First-principles data

| Formula | Space group | Theory | Result | experiment |
|---|---|---|---|---|
| LaMg<sub>2</sub>Sn<sub>2</sub> | I4/mmm, #139 | r2SCAN | quadrupole coupling size (Mg) 0.518 MHz; highest NQR line (Mg) 0.155 MHz; field gradient Vzz (Sn) 15.9 ×10²¹ V/m²; field gradient's asymmetry (Sn) 0.00 | - |
| Li<sub>2</sub>CeCuCl<sub>8</sub> | P-1, #2 | r²SCAN+rVV10 | formation energy -1.80 eV/atom | - |
| Nb<sub>14</sub>RuPt | Cmmm, #65 | r2SCAN | volume 17.5 Å³/atom | - |
| alpha-MnB<sub>2</sub>O<sub>4</sub> | - | r²SCAN+U | gap slope with pressure 2.8 meV/GPa; calculated gap slope with log volume -0.47 eV; calculated least direct gap slope with log volume -0.45 eV; log moment slope with log volume 0.05; hydrostatic bulk modulus 169 GPa | - |
| LaCu2SbAs | P4/nmm | r2SCAN | unscreened plasma energy of free electrons 3.93 eV; least unscreened plasma energy over polarisations 1.89 eV; lowest plasmon 14.68 eV; sunlight absorbed by an opaque piece 47 %; daylight through a 10 nm film 21 %; width of hyperbolic range 0.00 eV | - |
| Y<sub>2</sub>(SeO<sub>3</sub>)<sub>3</sub> | P6<sub>3</sub>/m, #176 | r2SCAN | formation energy -1.99 eV/atom | Y2(SeO3)3 (phase not stated): formation enthalpy = -2828 kJ/mol (298.15 K, calorimetry) |
| Au<sub>2</sub>GeS<sub>3</sub> | Cmc2<sub>1</sub>, #36 | r²SCAN+rVV10 | hole density of states mass 0.69 m_e; effective density of valence states at 300 K 1.4e+19 per cm³; distance to the next valence band 0.70 eV | - |
| Ti4Ru5Al | P4/mmm | r2SCAN | mean Bader basin volume (Ti) 9.0 Å³; mean Bader basin volume (Ru) 20.0 Å³; mean Bader basin volume (Al) 5.8 Å³ | - |
| Y<sub>10</sub>PdAl<sub>3</sub> | P6<sub>3</sub>/mmc, #194 | r2SCAN | formation energy -0.35 eV/atom | - |
| Ba<sub>2</sub>RhIrSn<sub>4</sub> | Amm2, #38 | r2SCAN | mean interband ε2 from 800 to 2500 nm 23 | - |
| Sr<sub>3</sub>Ca<sub>4</sub>Sn<sub>3</sub>N<sub>2</sub> | Cmmm, #65 | r2SCAN | mean Bader basin volume (Sr) 20.0 Å³; mean Bader basin volume (Ca) 15.6 Å³; mean Bader basin volume (Sn) 50.5 Å³; mean Bader basin volume (N) 21.1 Å³ | - |
| Ru5Al6Ge | Immm | r2SCAN | unscreened plasma energy of free electrons 3.86 eV; least unscreened plasma energy over polarisations 3.51 eV; lowest plasmon 22.39 eV; sunlight absorbed by an opaque piece 47 %; daylight through a 10 nm film 25 %; width of hyperbolic range 0.00 eV | - |
| CoPdAl2 | P4/mmm | r2SCAN | site moments (Co) 1.22 μB; site moments (Pd) 0.07 μB | - |
| LiMgGe | Pmmn, #59 | r2SCAN | interband ε2 (3 eV) 29; interband ε2 (5 eV) 6.8 | - |
| TiNbAu<sub>4</sub> | P4/mmm, #123 | r2SCAN | width of hyperbolic range 0.00 eV; mean interband ε2 from 800 to 2500 nm 31 | - |
| In<sub>2</sub>TiF<sub>6</sub> | C2/m, #12 | r²SCAN+U+rVV10 | volume 16.9 Å³/atom | - |
| BaScSn | P4/nmm, #129 | r2SCAN | electrons per atom (filled shells, Ba 5p) 6.0; band centre from the Fermi level (filled shells, Ba 5p) -14.27 eV; electrons per atom (filled shells, Sc 3d) 1.8; band centre from the Fermi level (filled shells, Sc 3d) -1.19 eV; electrons per atom (filled shells, Sn 5s) 1.6; band centre from the Fermi level (filled shells, Sn 5s) -7.13 eV | - |
| Sm<sub>2</sub>EuBeO<sub>5</sub> | P2<sub>1</sub>/c, #14 | r2SCAN | electrons per atom (filled shells, O 2p) 4.9; band centre from the valence band top (filled shells, O 2p) -5.48 eV | - |
| C<sub>34</sub>H<sub>44</sub> | P-1, #2 | r²SCAN+rVV10 | nearest neighbours (C–H) 1.08 Å; nearest neighbours (C–C) 1.37 Å | - |
| SrFeSn(PO<sub>4</sub>)<sub>3</sub> | R-3, #148 | r²SCAN+U | bulk modulus 53 GPa | - |
| LaCoZn<sub>2</sub>Ga | P4/mmm, #123 | r2SCAN | electrons per atom (filled shells, Zn 3d) 9.9; band centre from the Fermi level (filled shells, Zn 3d) -7.13 eV; electrons per atom (filled shells, Ga 4s) 1.3; band centre from the Fermi level (filled shells, Ga 4s) -6.32 eV; electrons per atom (filled shells, Ga 4p) 2.5; band centre from the Fermi level (filled shells, Ga 4p) -2.57 eV | - |
| MgZr4Rh | P4/mmm | r2SCAN | nearest neighbours (Zr–Rh) 2.85 Å; nearest neighbours (Zr–Zr) 3.12 Å; nearest neighbours (Mg–Zr) 3.19 Å | - |
| TlScSeS | R3m, #160 | r²SCAN+rVV10 | field gradient Vzz (Se) 4.39 ×10²¹ V/m²; field gradient's asymmetry (Se) 0.00; field gradient Vzz (S) 1.00 ×10²¹ V/m²; field gradient's asymmetry (S) 0.00; quadrupole coupling size (S) 1.68 MHz; highest NQR line (S) 0.839 MHz | - |
| CsCeS2F | P21/m | r²SCAN+rVV10 | electron mass (along b) 43 m_e | - |